| crystal | space group | functional | calculated least direct gap [eV] | observed |
|---|---|---|---|---|
| RbF | Amm2 | DFT-HSE06 | 8.08 | RbF (rock salt, Fm-3m): band gap 10.3 eV (mostly low-temperature values) |
| CaCN$_2$ | Pnnm | DFT-HSE06 | 5.68 | - |